DFT results

r2SCAN+rVV10//rev-vdW-DF2 gives CH3CH2CH2/β-Mo2N(001) (mixed Mo/N termination) (remark: the same calculation in rev-vdW-DF2 missed its lab check) a ΔE_form (ref. CH4(g) and H2(g)) of 1.35 eV. r2SCAN-D4//ωB97X-D3(BJ) predicts that I⁻ formation from gaseous MoClI by electron-induced ion-pair dissociation, leaving MoCl⁺ (remark: not checked against measurements) has a thermochemical reaction threshold ΔE(0 K) of 7.98 eV. PBEsol predicts that NaCl-type PSc has a lattice parameter a of 5.250 Å. When PSc (Fm-3m) is measured, a = 5.312 Å (NaCl type). r2SCAN on HSE06 geometries gives a vacant hafnium site (VHf) in HfO4Zr (Pc) (polar orthorhombic phase, Hf and Zr in alternate (001) planes, charge -1, spin 1/2, about C1 symmetry, nucleus: Zr with 7 O at 2.07 to 2.42 Å, 3.26 Å from the atom with the most spin) (remark: the state is in doubt; the isotropic part lacks core polarization; in a test radical the isotropic part was over 25% off the all-electron value) an anisotropic component (A∥ − A_iso)/2 of the ⁹¹Zr hyperfine tensor of 0.09 MHz. PBE0-D3(BJ)//ωB97X-D3(BJ) gives SiF2Br2 → SiF2Br + Br (gas phase) (remark: not checked against measurements) a bond cleavage energy at 0 K of 4.00 eV. r2SCAN+rVV10 gives initially bare bixbyite In2O3(111), after replacing 10.1 O per nm² by S (lateral cell area of 1.78 nm²) (remark: a rebuilt layer, which a real surface needn't reach; from a provisional projection) a back-bond strength as mean ICOHP before modification, In–O bonds that stay intact at surface In bonding to 1 added S of -3.41 eV and a mean ICOHP of remaining indium–oxygen back bonds after the modification at surface In attached to 1 added S of -3.44 eV. HSE06 ΔSCF on r2SCAN+rVV10 geometries predicts that a C atom (bonded to H, 2 C and Ru; one of 5 alike) of intact adsorbed (2,4-dimethylpentadienyl)(ethylcyclopentadienyl)ruthenium on dried amorphous SiO2, with strained, exposed Si and 1.4 free OH per nm² (coverage 0.69 per nm²) (remark: not checked against measurements; one small patch, and a learned potential made the glass; the surface is metastable, as it has a lower form) has a core-level C 1s binding-energy shift (relative to C bonded to H, 2 C and Ru in gaseous Ru(EtCp)(dmpd), 1.42, 1.43 and 2.20 Å from its heavy neighbours) of 2.04 eV. r2SCAN+rVV10//PBE0-D3(BJ) predicts that the gas-phase reaction Al(N(CH3)2)2Cp → Al(N(CH3)2)2 + Cp (remark: not checked against measurements) has a ΔH_rxn at 298 K of 303.9 kJ mol⁻¹.